DFT results

At the rSCAN level, Cd4Mg2S3Se3 (space group P3m1) (remark: doubtful: it includes the strain energy of another functional's geometry) shows an E_form of -1.0 eV per atom.
According to revPBE, Ga3InSb4 (space group P-43m) has an E_form of -0.2 eV per atom.
At the DFT-PBEsol level, HfSnGeSiO8 (space group Pmmm) shows an E_form of -2.3 eV per atom.
At the PET-OMat-S (machine-learned potential) level, InAlPAs (space group Cc) shows an E_form of -0.4 eV per atom.
According to DFT (LDA), TiSiC2 (space group P63mc) has an E_form of -0.1 eV per atom.
According to DFT-PBE, CaRhO2S (space group P4/mmm) has an E_form of -1.1 eV per atom.
According to PET-MAD-S 1.6 (machine-learned potential), Y3Sc2GaN6 (space group Cm) has an E_form of -1.7 eV per atom.
At the revPBE level, Ge5SiN8 (space group Pm) shows an E_form of 0.0 eV per atom.
According to DFT-PBE, Hf2NCl (space group P-6m2) has an E_form of -0.9 eV per atom.
According to MACE-MPA-0 (machine-learned potential), PdCo4Si10 (space group I4/mmm) has an E_form of -0.4 eV per atom.
According to SCAN, Mn3WSb4 (space group P2/m) (remark: doubtful: it includes the strain energy of another functional's geometry) has an E_form of 0.1 eV per atom.
According to DFT (LDA), Ti5NbN6 (space group P-3m1) has an E_form of -2.1 eV per atom.